Calculated properties

r2SCAN on HSE06 geometries run on monoclinic HfO2 (space group P21/c), Sc on Hf's site next to Ta on Hf's site, charge -1, spin 1/2, about C1 symmetry, nucleus: Hf with 7 O at 2.01 to 2.27 Å, 4.01 Å from the atom with the most spin (remark: hardly checked against measurements for such a metal; the isotropic part lacks core polarization) finished: isotropic hyperfine coupling constant of ¹⁷⁷Hf = 5.20 MHz, ¹⁷⁷Hf dipolar HFC A_dip (A∥ = A_iso + 2A_dip) = 0.32 MHz